Simulation summary

formula & symmetry & case & theory & remark & result \\
\hline
4H-carborundum & - & Ir at an interstitial site, M$_{tot}$ = 0 μ_B at q = +3, M$_{tot}$ = 1 μ_B at q = +2 & DFT-r2SCAN & one charge is never the lowest (negative U); this method missed its lab check & ε(2+/3+) − E$_v$ 0.91 eV; E$_c$ − ε(2+/3+) 1.70 eV \\
monoclinic HfO2 & P21/c & Si on Hf's site next to interstitial O, in its lowest form at each charge & DD-r2SCAN & not checked against measurements & ε(0/+) − E$_v$ 1.58 eV; linear pressure coefficient of ε(+1/0) − E$_{VBM}$ 39 meV/GPa; pressure coefficient of the depth of the (+1/0) charge transition level below the conduction band edge -32 meV/GPa \\
ferroelectric orthorhombic zirconium(IV) oxide & - & Zr-site Ag & DFT-HSE06 & less sure for a partly filled d or f shell; the host's gap may be too narrow & ε(3-/2-) − E$_v$ 2.67 eV; E$_c$ − ε(3-/2-) 2.85 eV \\
hafnon (hafnium(IV) silicate) & - & Hf-site La, lowest-energy structure taken separately for each charge & DFT-HSE06 & not checked against measurements & ε(0/+) − E$_v$ 0.32 eV; linear pressure coefficient of ε(+1/0) − E$_{VBM}$ -5 meV/GPa; pressure coefficient of the depth of the (+1/0) charge transition level below the conduction band edge 29 meV/GPa \\
N on O's site in amorphous In-Zn oxide (In:Zn = 5:1) & - & at an O site originally bonded to In at 2.09 Å, In at 2.14 Å, In at 2.19 Å & DFT-HSE06 & a learned potential made the glass; not checked against measurements, and a related check on crystals missed; one site in one model & ε(-/+) − E$_v$ 2.02 eV \\
α-quartz silicon(IV) oxide & P3$_2$21, trigonal & O-site N next to F at an interstitial site, lowest-energy structure taken separately for each charge & DFT-HSE06 & not checked against measurements & ε(-/0) − E$_v$ 4.45 eV; linear pressure coefficient of ε(0/-1) − E$_{VBM}$ 109 meV/GPa; pressure coefficient of the depth of the (0/-1) charge transition level below the conduction band edge -4 meV/GPa \\
diamond cubic elemental silicon & Fd-3m, cubic & Be on a lattice site, M$_{tot}$ = 1 μ_B at q = -1, M$_{tot}$ = 0 μ_B at q = -2 & DD-r2SCAN & - & ε(2-/-) − E$_v$ 0.43 eV; E$_c$ − ε(2-/-) 0.72 eV \\
an adatom of Hf on free-standing monolayer 1T-HfSe2 & - & - & DFT-HSE06 & depends on the cell's size; such values missed their lab check & ε(2-/-) − E$_v$ 1.52 eV; E$_c$ − ε(2-/-) -0.16 eV; defect level ε(-1/-2) with respect to the vacuum level -4.62 eV \\
B adatom on free-standing monolayer 2H-WSe$_2$ & - & - & rev-vdW-DF2 & the same atoms are lower as another defect; such values missed their lab check & ε(0/+) − E$_v$ 0.76 eV; E$_c$ − ε(0/+) 0.84 eV; defect level ε(+1/0) with respect to the vacuum level -4.56 eV; ε(-/0) − E$_v$ 1.49 eV; E$_c$ − ε(-/0) 0.11 eV; defect level ε(0/-1) with respect to the vacuum level -3.83 eV \\
C_S + V_S (same atomic plane) in a free-standing 2H-MoS$_2$ ML & - & - & DFT-HSE06 & such values missed their lab check & ε(0/+) − E$_v$ -0.05 eV; E$_c$ − ε(0/+) 2.27 eV; defect level ε(+1/0) with respect to the vacuum level -6.43 eV; ε(-/0) − E$_v$ 1.33 eV; E$_c$ − ε(-/0) 0.89 eV; defect level ε(0/-1) with respect to the vacuum level -5.04 eV \\
Nb_W in free-standing monolayer 2H-WS$_2$ under 2% biaxial tensile strain & - & - & r2SCAN+rVV10+SOC & such values missed their lab check & ε(0/+) − E$_v$ -0.29 eV; E$_c$ − ε(0/+) 1.71 eV; defect level ε(+1/0) with respect to the vacuum level -6.08 eV; ε(-/0) − E$_v$ 0.50 eV; E$_c$ − ε(-/0) 0.93 eV; defect level ε(0/-1) with respect to the vacuum level -5.29 eV \\
beta-trisilicon tetranitride & - & N-site As, 3-fold Si-coordinated N site, mean distance 1.74 Å, total magnetic moment 1 μB for q = -1 and 0 μB for q = -2, metastable configuration for q = -2 & DFT-r2SCAN & one charge is never the lowest (negative U); this method missed its lab check & ε(2-/-) − E$_v$ 4.50 eV; E$_c$ − ε(2-/-) 0.49 eV \\
Hf substitutional at the Zr site of freestanding single-layer 1T-ZrSe$_2$ & - & - & dielectric-dependent range-separated hybrid r2SCAN & the defect holds the carrier little better than the perfect sheet does; such values missed their lab check & ε(0/2+) − E$_v$ -0.25 eV; E$_c$ − ε(0/2+) 2.07 eV; defect level ε(+2/0) with respect to the vacuum level -6.75 eV \\
one In atom inserted into a silicon-rich a-SiN:H network containing 13% hydrogen & - & energetically preferred site of each cell, arithmetic mean over cells & HSE06 on r2SCAN geometries & not checked against measurements; the glass is a bond-switching model; a charge between them is left out, as it didn't stay on the guest; inside a band & ε(+/3+) − E$_v$ -0.01 eV \\
Co interstitial in a-GeSe$_2$ & - & energetically preferred site of each cell, arithmetic mean over cells & r2SCAN+rVV10 on r2SCAN geometries & not checked against measurements; a learned potential made the glass; the guest binds to a flaw of the glass in some cells; inside a band & ε(+/2+) − E$_v$ -0.03 eV; ε(0/+) − E$_v$ -0.03 eV \\
wurtzite GaN & P63mc & Ag on Ga's site, net spin 3 μB at charge +1 and 2 μB at charge 0 & DD-r2SCAN & - & ε(0/+) − E$_v$ 0.93 eV; E$_c$ − ε(0/+) 2.76 eV \\
Rh on Pt's site in free-standing monolayer 1T-PtSe2 & - & - & rev-vdW-DF2 & such values missed their lab check & ε(0/+) − E$_v$ -0.25 eV; E$_c$ − ε(0/+) 1.56 eV; defect level ε(+1/0) with respect to the vacuum level -6.11 eV; ε(-/0) − E$_v$ 0.49 eV; E$_c$ − ε(-/0) 0.81 eV; defect level ε(0/-1) with respect to the vacuum level -5.37 eV \\
2H-molybdenum(IV) selenide & - & Mo-site Ga & G0W0@r2SCAN + r2SCAN+rVV10 relaxation energies & a charge may not be stable; a doubtful quasiparticle; not converged with the cell's size; not checked against measurements & ε(3-/2-) − E$_v$ 1.45 eV \\
zincblende gallium monoarsenide & F-43m, cubic & Ga-site Ru & r2SCAN with HSE06 band edges & not converged with the cell's size; spin-orbit coupling matters here, and is left out; less sure for a partly filled d or f shell; a charge may not be stable & ε(-/0) − E$_v$ 1.27 eV; E$_c$ − ε(-/0) 0.09 eV \\
S-doped puckered SnS monolayer, S on the Sn sublattice, free-standing & - & - & rev-vdW-DF2 & the same atoms are lower as another defect; an unsure charge correction; such values missed their lab check & ε(2-/0) − E$_v$ 0.63 eV; E$_c$ − ε(2-/0) 0.88 eV; defect level ε(0/-2) with respect to the vacuum level -4.16 eV \\
cubic BAs & F-43m & interstitial Cl & DD-RSH-CAM & a lower state may be missing; not converged with the cell's size; this method missed its lab check & ε(-/0) − E$_v$ 1.28 eV; E$_c$ − ε(-/0) 0.51 eV \\
an extra Ru atom in amorphous Si4O5N2 & - & mean over cells' lowest sites & PBEsol on r2SCAN geometries & not checked against measurements; a learned potential made the glass & ε(0/+) − E$_v$ 1.26 eV; ε(-/0) − E$_v$ 2.35 eV \\
zinc-blende SiGe & F-43m & C on Si's site next to a vacancy of Si, an ordered alloy, net spin 1 μB at charge -1 and 0 μB at charge -2 & DD-r2SCAN & the spin is unsure; the same atoms are lower as another defect & ε(2-/-) − E$_v$ 0.76 eV; E$_c$ − ε(2-/-) 0.34 eV \\
indium gallium zinc oxide (InGaZnO$_4$) & P2/m, monoclinic & Ga-site W, cation-ordered structure, lowest-energy configuration for each charge state & DFT-HSE06 & not checked against measurements & ε(2+/3+) − E$_v$ 2.23 eV; linear pressure coefficient of ε(+3/+2) − E$_{VBM}$ -34 meV/GPa; pressure coefficient of the depth of the (+3/+2) charge transition level below the conduction band edge 57 meV/GPa \\